Calculated properties

[DFT-PBE] Si4 Ti1 V1 (P2₁/m): DOS within ~0.4 eV of EF = 0.493 states/eV per atom
[WC] GeSi2C2Sn (P3m1): DOS within ~0.4 eV of EF = 0.122 states/eV per atom
[vdW-DF-cx] HfTi2N3 (I4/mmm): DOS within ~0.4 eV of EF = 0.374 states/eV per atom
[DFT-PBEsol] In1 Mg4 Sb1 (R-3m), Nᵢ[0] center, periodic cell with 24 atoms: DOS within ~0.4 eV of EF = 0.236 states/eV per atom
[DFT-PBE] Co1 Ni1 Si4 (P4/mmm), Ag_Ni center, 1 out of 4: DOS within ~0.4 eV of EF = 0.210 states/eV per atom
[TPSS] SrAg4AsSb (R3m), neutral As-on-Sb antisite, 28-atom cell: DOS within ~0.4 eV of EF = 0.144 states/eV per atom
[DFT (r2SCAN)] NiCuZn2 (Pmmm), Pd substituting for Ni, under -2.4% of biaxial strain in the (010) plane ({001} on the underlying tetragonal axes), 1 in 8: DOS within ~0.4 eV of EF = 0.356 states/eV per atom
[DFT (r2SCAN)] Pt5Au3 (I4/mmm), neutral Pt-on-Au antisite (next to 4 Au and 8 Pt), 32-atom cell: DOS within ~0.4 eV of EF = 0.873 states/eV per atom